First-principles data

We ran r2SCAN+rVV10 on the reaction Mg-O-H* + Ti(OMe)4 → Mg-O-Ti(OMe)3* + MeOH (next cycle's ligand exchange; following O-H* + MgCp2 → O-Mg(C5H5)* + CpH and then O-Mg(C5H5)* + H2O → O-Mg(OH)* + CpH; the grafted Mg is bonded to two O and one OH of the surface) on hydroxylated α-cristobalite SiO2(101) (single silanols, 4.9 OH/nm²) (simulation box cross-sectional area: 1.63 nm2) (remark: the starting surface has a lower form) and found that its ΔZPE‡ relative to the adsorbed pre-reaction complex is -0.11 eV, its ZPE contribution to the barrier height measured from the separated reactants is -0.04 eV, its zero-point correction to the adsorption energy of the unreacted molecule is 0.07 eV and its reaction zero-point energy change ΔZPE (infinitely separated reactants to infinitely separated products) is 0.02 eV.